[G0W0@ωB97X-D3(BJ)//ωB97X-D3(BJ)] gaseous CF3Cl, name: chlorotrifluoromethane (remark: not checked against measurements): binding energy of occupied level 6 (counted from the highest, with levels of like energy grouped) = 20.2 eV, binding energy of occupied level 7 (counted from the highest, with levels of like energy grouped) = 21.3 eV, binding energy of occupied level 8 (counted from the highest, with levels of like energy grouped) = 23.9 eV, binding energy of occupied level 9 (counted from the highest, with levels of like energy grouped) = 27.4 eV, binding energy of occupied level 10 (counted from the highest, with levels of like energy grouped) = 39.2 eV